DFT (r2SCAN) gives P at the Σ7 (321)[-111] symmetric tilt grain boundary in bcc Mo (most stable site, one solute atom per 0.93 nm²) a shortest P-Mo distance from the solute of 2.44 Å, a Bader charge of the P solute of -1.11 e and a Voronoi volume of the P solute of 14.3 Å³.